DFT results

crystal, space group, case, method, VBM depth below vacuum [eV]
SrFe2(P2O7)2, P-1, (112) surface, r2SCAN+U+rVV10, 7.81
TiSnSe3(001) slab, Pnma, -, r2SCAN+rVV10, 5.03